According to transition-state theory on rev-vdW-DF2//r2SCAN+rVV10, the reaction [C5H7O2]* + Mo(NtBu)2(NMe2)2 → NMe2* + [C5H7O2]Mo(NtBu)2(NMe2)* (Mo(NtBu)2(NMe2)2 = bis(tert-butylimido)bis(dimethylamido)molybdenum) at a full inhibitor layer of acetylacetone (enol) (bound by Hacac → C5H7O2* + ½ H2; 3.4 per nm²) on bare TiN(100) (1.78 nm² cell, gas at 10 Pa) (remark: not checked against measurements; from a constrained structure, not a true saddle; its electronic state is in doubt; with estimated vibrations) has a log10 of the rate constant of the reaction from the adsorbed state in s⁻¹ (250 °C) of -43.2.
At the r2SCAN level, silver at the Σ19 (116)[1-10] symmetric tilt boundary of body-centered cubic Mo (energetically preferred site, 0.61 nm² of boundary area per solute atom) shows a shortest Ag-Mo distance from the solute of 2.73 Å, a Bader charge of the Ag solute of -0.38 e and a Voronoi volume of the Ag solute of 20.4 Å³.
According to rev-vdW-DF2, the breakup of surface-bound Ti(CH3) into surface-bound Ti(CH2) and H fragments on (021)-oriented, Si-terminated C49 TiSi2 (crystal axes chosen so that a < c < b) (remark: the barrier may be too low, as DFT didn't follow the whole path) has a C-H distance in the transition state (breaking bond) of 1.55 Å, a magnitude of the transition state's imaginary frequency (rigid slab) of 991 cm-1, a net Bader charge on the adsorbate in the transition state of 0.04 e and a zero-point correction to the forward barrier of -0.13 eV.
According to HISS, a Si dangling bond (backed by two Si and one Ge) with added F near the interface of HfO2/SiO2 on Si0.5Ge0.5(001) strained to Si (0.6 Å into the Si0.5Ge0.5 from interface 1, the upper (001) face of Si0.5Ge0.5 against SiO2) (remark: one site in one model; shallow levels aren't counted; a lower structure may be missing) has a stable charge across the gap of Si0.5Ge0.5 of 0.00 e.